Simulation summary

[r2SCAN] tetragonal Al1 Mo1 W1(100) surface (#107), 4.8 Å slab: WF = 3.9 eV
[PBE+rVV10L] Ti2Ag (I4/mmm), (001) surface, 11.8 Å film: calculated band gap = 0.0 eV
[MACE-MPA-0 (machine-learned potential)] monoclinic Ba1 La2 O6 Zr1(001) surface (#14), 12.0 Å slab: γ_surf = 0.5 J/m^2
[r2SCAN+rVV10] trigonal S2 Se2 Ti1 Zr1 (#164): lattice constant a = 3.610 angstrom, cell parameter along the c axis = 11.89 angstrom